Calculated properties

Y2CoNi (P4/mmm)
functional: hybrid DFT (HSE06)
transverse sound velocity vt of the polycrystalline aggregate: 2.729 km/s
θD from elastic constants: 329.6 K

BiSF (P6_3mc, #186), on the lattice of BiSeF
functional: r2SCAN+D3(BJ)
elastic stiffness coefficient c13: 17.25 GPa
elastic stiffness coefficient c33: 8.51 GPa
elastic stiffness coefficient c44: 8.25 GPa
Poisson's ratio from the Hill-averaged bulk and shear moduli: 0.252
polycrystalline P-wave velocity: 2.467 km/s
transverse sound velocity vt of the polycrystalline aggregate: 1.421 km/s

SiTe (Cmc21), +1.5% uniaxial strain along [001], other dimensions held
functional: SCAN0
computed min. direct gap: 1.923 eV

TeAsI (P3m1)
functional: rev-vdW-DF2
compression modulus: 25 GPa

WCoNi2Si5 (Imm2)
functional: PET-OMat-S (machine-learned potential)
formation energy: -0.3 eV per atom

barium copper titanium sulfide (BaCu2TiS4) (I222, #23)
functional: hybrid DFT (HSE06)
formation energy: -1.3 eV per atom

ZnAg2GeS2Se2 (Fmm2, #42)
functional: DFT (r2SCAN)
CBM effective mass: 0.11 mₑ

calcium silver bismuth phosphide (Ca3Ag3BiP2) (P-6, #174)
functional: DFT (r2SCAN)
mass density: 5.970 g/cc
mean nearest-neighbour distance: 2.827 Å
lattice constant a: 7.278 Å
c: 4.334 Å
average nearest-neighbor distance at the 9-coordinate Bi site: 3.091 Å